N<sub>2</sub>H<sub>4</sub>* → NH<sub>2</sub>NH* + H* on Ru(10-15) with 1.2 2,4-dimethylpentadienyl ligands per nm² preadsorbed, 1.69 nm² cell, dmpd: 2,4-dimethylpentadienyl by harmonic transition-state theory on rev-vdW-DF2 (remark: this method missed its lab check on clean surfaces' barriers; any barrier to entering the layer is left out) => log₁₀ of the reaction probability per gas-surface collision at 300 °C, without blocking by the layer 0.0